Simulation summary

| Formula | Symmetry | Case | Theory | Remark | Result |
|---|---|---|---|---|---|
| Re_n cluster (n = 5) adsorbed on a 1T-phase PtSe2 monolayer | - | putative global minimum, unreacted with the surface | r2SCAN+rVV10 | this method missed its lab check; rests on an intact structure that is metastable against reacting with the surface | binding energy per atom against isolated adatoms (positive if bound) 2.38 eV; energy per atom relative to the bulk metal 3.39 eV; binding energy per atom against free atoms (positive if bound) 4.57 eV; energy to split into adsorbed clusters of 3 and 2 atoms 4.60 eV |
| amorphous In-Zn oxide (In:Zn = 5:1) | - | O atom (bonded to 3 In at 2.09 to 2.13 Å) (the lower in coupling of 2 such), defect-free, quenched sample 6 | LAK on r2SCAN geometries | such values missed their lab check; a learned potential made the glass | quadrupole coupling C_Q of ¹⁷O 3.27 MHz |
| In-Ga-Zn oxide (amorphous, 2:3:1 metal atomic ratio) | - | O atom (neighbours Ga at 1.84 Å (which has 4 O), Zn at 1.90 Å (4 O), In at 2.05 Å (3 O); 2.58 Å from the defect) at an O vacancy holding one H (charge -1; as H on metal; the missing O was bonded to 3 In; nearest metals In at 1.8 Å, In at 2.3 Å, In at 2.5 Å, Zn at 2.9 Å and Ga at 3.0 Å) | HSE06 on r2SCAN geometries | such values missed their lab check; a learned potential made the glass; metals trap two of the electrons, and in HSE06 such forms are almost never as stable as charge +1 | quadrupole coupling C_Q of ¹⁷O 4.86 MHz; field-gradient asymmetry η 0.49 |
| surface reaction Ru(cyclo[CCHCHCHCHCH])(ads) → Ru(ads) + cyclo[CCHCHCHCHCH](ads) on RuAl(110) (Al/Ru termination) | - | - | r2SCAN+rVV10//rev-vdW-DF2 | the same calculation in rev-vdW-DF2 missed its lab check; an adsorbate's ring lies on the surface, and has nearly left its metal; the saddle has no imaginary mode on a rigid slab; the slab's lower magnetic state isn't used | activation barrier from the adsorbed reactant 1.41 eV |
| amorphous HfO2 surface with OH at an areal density of 6.7 nm⁻² | - | C atom (bonded to 3 H and C; one of 3 alike) of intact adsorbed tBuOH, adsorbed at an areal density of 0.84/nm² | PBEsol ΔSCF on r2SCAN+rVV10 geometries | its lab check passed, but had no case like this; one small patch, and a learned potential made the glass | core-level C 1s binding energy (from the vacuum level of the adsorbate-free surface, calibrated to one measured line) 289.68 eV |
| Al substituting for Ni at the Si-terminated NiSi2(111)/Ti-terminated TiN(111) coincidence interface | - | substituting on the most open Ni site, one solute atom per 0.88 nm², matched at 7:12 surface cells, rotated by 10.9°, TiN strained by -2.8% and -2.8% | DFT-r2SCAN | not checked against measurements; an idealized interface, with no sites tried inside the TiN | segregation energy from a substitutional site in bulk NiSi2 (negative if bound) -1.07 eV |
| monoclinic ZrO2 | - | Tc_Zr center, charge +2, spin 1/2, about C1 symmetry, nucleus: O with 1 Tc at 1.86 Å and 2 Zr at 2.26 to 2.29 Å, 1.86 Å from the atom with the most spin | r2SCAN on HSE06 geometries | in a test radical the isotropic part was over 25% off the all-electron value | isotropic ¹⁷O hyperfine coupling a -6.17 MHz; axial ¹⁷O hyperfine coupling b (A∥ = a + 2b) -12.6 MHz |
| C | Fd-3m | Pt on C's site, charge +1, spin 1/2, about C3v symmetry, nucleus: C with 4 C at 1.52 to 1.55 Å, 2.26 Å from the atom with the most spin, mean of 3 alike | r2SCAN on HSE06 geometries | in a test radical the isotropic part was over 25% off the all-electron value | isotropic ¹³C hyperfine coupling a 37.2 MHz; axial ¹³C hyperfine coupling b (A∥ = a + 2b) 3.89 MHz |